AuLi3 (space group Pm-3m) | GGA-PBEsol | ρ_calc: 5.998 g/cm³ | ⟨d_NN⟩: 2.773 angstrom | length of lattice vector a: 3.921 angstrom | ⟨d⟩ from the Li site to its 12 NNs: 2.773 angstrom
Pb2CuTlO5 (space group No. 123) | GGA-PBE | ρ_calc: 9.767 g/cm³ | ⟨d_NN⟩: 2.185 angstrom | length of lattice vector a: 3.798 angstrom | unit cell dimension c: 8.984 angstrom | ⟨d⟩ from the Pb site to its 9 NNs: 2.698 angstrom